DFT results

Task: estimate the transition-state theory on PBEsol result for a single Zn adatom at a close-packed step of Rh(100) (remark: the same calculation in r2SCAN+rVV10 missed its lab check on barriers).
Answer: single-path rate of adatom descent at the step via the hopping mechanism at 25 °C 0.0079 s⁻¹, single-path rate of adatom descent at the step via the hopping mechanism at 100 °C 7.4 s⁻¹, single-path rate of adatom descent at the step via the hopping mechanism at 250 °C 18000 s⁻¹ and single-path rate of adatom descent at the step via the hopping mechanism at 400 °C 1.3e+06 s⁻¹

Task: estimate the transition-state theory on PBEsol result for a single adatom of In at a step of type A (square microfacet) on Pd(111) (remark: the same calculation in r2SCAN+rVV10 missed its lab check on barriers).
Answer: single-path rate of adatom descent at the step via the hopping mechanism at 25 °C 440000 s⁻¹, single-path rate of adatom descent at the step via the hopping mechanism at 100 °C 8.9e+06 s⁻¹, single-path rate of adatom descent at the step via the hopping mechanism at 250 °C 2.7e+08 s⁻¹ and single-path rate of adatom descent at the step via the hopping mechanism at 400 °C 1.8e+09 s⁻¹